Computed values

Sc4RuAg3 (P4/mmm) by r²SCAN => volume 19.0 Å^3/atom
Sc2PtGa3 (P3m1, trigonal) by PET-MAD-S 1.6 (machine-learned potential) => softest optical mode frequency at q = 0 (negative if unstable) 99.51 cm-1
HfZr2S3Se3 (P3m1, trigonal) by optB88-vdW => calculated smallest valence-to-conduction band gap at the same k-point 1.242 eV
InGaTe2S (Cm, monoclinic) by DD-RSH-CAM => calculated bandgap 1.01 eV
Mg4Rh3Cu (R-3m, rhombohedral) by r²SCAN => ρ(300 K) 7.8 micro-ohm cm
Ag2ZnPbSe4 (I-42m, tetragonal), at 3 GPa by PET-OMat-S (machine-learned potential) => volume 26.4 Å^3/atom
ZnPb2I6 (C2/m, monoclinic) by rVV10 => calculated smallest valence-to-conduction band gap at the same k-point 1.918 eV
CaIrCuZn (R3m, rhombohedral) by r²SCAN (remark: without LO-TO splitting) => highest-frequency Γ mode without LO–TO splitting 246 cm-1